First-principles data

1. CsAcS2 (space group P63/mmc): SevenNet-l3i5 (machine-learned potential) Voigt–Reuss–Hill shear modulus 16.54 GPa, Young's modulus (Voigt–Reuss–Hill average) 41.82 GPa, elastic modulus C11 53.71 GPa, elastic modulus C12 17.73 GPa, elastic modulus C13 17.40 GPa, elastic modulus C33 53.75 GPa
2. Pu2O2S (space group P-3m1, trigonal), +1.6% uniaxial strain along [0001]: HSE06 largest on-site spin moment 4.956 μ_B, energy relative to the unstrained structure 1.876 meV per atom, uniaxial stress (tension positive) 2.152 GPa
3. FePt2Ni (space group P4/mmm), +0.75% biaxial strain in the (001) plane: PBEsol+DMFT largest persistent d-electron local moment in the paramagnet 2.829 μ_B, largest equal-time local magnetic moment of any d shell 2.990 μ_B
4. α-quartz SiO2 (space group P3121, trigonal): PBEsol low-frequency dielectric constant 4.6; vs expt.: static permittivity 4.5 (quartz, at 1.8 GHz)
5. CuIrS4 (space group P2/m, monoclinic): r2SCAN Voigt–Reuss–Hill shear modulus 46.85 GPa, Young's modulus (Voigt–Reuss–Hill average) 114.0 GPa, Hill-averaged Poisson ratio 0.216, aggregate compressional wave velocity V_P 4.654 km s⁻¹, transverse sound velocity v_t of the polycrystalline aggregate 2.800 km s⁻¹, Θ_D (elastic) 353.2 K
6. beta-CdUO4, +1.6% uniaxial strain along [001]: HSE06 calculated E_g (direct) 3.886 eV
7. RuCr2 (space group Fd-3m, cubic), at 3 GPa: GAM calculated band gap 0.00 eV
8. KSbN2 (space group Fd-3m, cubic): PBEsol (remark: doubtful) harmonic average of the effective mass of holes over crystal directions 1.596 mₑ
9. KAsHf2O6 (space group Amm2, orthorhombic): WC calculated band gap 3.20 eV
10. Bi2PbTe2Se2 (space group P2/m, monoclinic), -3% uniaxial strain along [100]: HSE06 calculated band gap 0.65 eV
11. AlPd5 (space group Pmmn, orthorhombic): OFR2 volume per atom 14.4 Å^3/atom
12. Rh7Ag (space group Fm-3m): r2SCAN+D3(BJ)-ATM+SOC volume per atom 14.0 Å^3/atom
13. Zr2C (space group P-3m1, trigonal): PBEsol electronic DOS in a window of about ±0.2 eV centered on the Fermi energy 0.700 states/eV per atom, Fermi-surface average of v_F 2.910 10⁵ m/s, Voigt–Reuss–Hill shear modulus 53.79 GPa, Young's modulus (Voigt–Reuss–Hill average) 140.4 GPa, elastic modulus C11 288.8 GPa, elastic modulus C12 51.75 GPa
14. Mg2TeCl2 (space group P-3m1, trigonal): HSE06+D3(BJ) volume per atom 23.0 Å^3/atom
15. AlGaB2As4 (space group Ima2, orthorhombic): PET-OMat-S (machine-learned potential) ΔH_f 0.00 eV per atom
16. ScInSnTe4, 2D sheet: r2SCAN (remark: doubtful) CBM depth below vacuum 4.75 eV
17. Si3H12AlN (space group R3m, rhombohedral): evGW@r2SCAN calculated band gap 8.28 eV
18. A15 Cr3Rh (space group Pm-3n): HISS calculated band gap 0.00 eV; vs expt.: band gap 0 eV (A15, a metal, no gap)
19. TiHfSi (space group P4/nmm, tetragonal): HSEsol electronic DOS in a window of about ±0.2 eV centered on the Fermi energy 0.557 states/eV per atom
20. Ga4Al4P5As3 (space group Pmm2): PBEsol ΔH_f -0.44 eV per atom
21. InNa3Cl6 (space group R-3, rhombohedral): HSE06+BSE binding energy of the lowest zero-momentum exciton 1.463 eV, lowest optically allowed excitonic transition energy 4.111 eV, n_BSE(589 nm) 1.835
22. RhFeMnGe (space group F-43m, cubic): r2SCAN ΔH_f -0.23 eV per atom
23. Pd12Nb3Ti (space group P-3m1, trigonal): HSE06 calculated band gap 0.00 eV
24. In2Ru (space group P4/mmm, tetragonal): PBEsol ΔH_f -0.07 eV per atom